First-principles data

PbBi2TiO6 [R3]; MACE-MPA-0 (machine-learned potential); lowest optical phonon at the zone centre (negative if imaginary): 63.89 cm⁻¹